{"formula": "monoclinic NTiW", "sg": "Cm", "xc": "PET-MAD-S 1.6 (machine-learned potential)", "atomic volume [Å³/atom]": 12.0}
{"formula": "monoclinic MgO2Zn", "sg": "Cm", "case": "+3% [010] uniaxial strain", "xc": "PET-MAD-S 1.6 (machine-learned potential)", "atomic volume [Å³/atom]": 11.9}
{"formula": "hexagonal MoSeTe", "sg": "P-6m2", "xc": "rev-vdW-DF2", "atomic volume [Å³/atom]": 22.8}
{"formula": "orthorhombic Ag5CuSn2", "sg": "Pmm2", "xc": "PET-OMat-S (machine-learned potential)", "atomic volume [Å³/atom]": 18.7}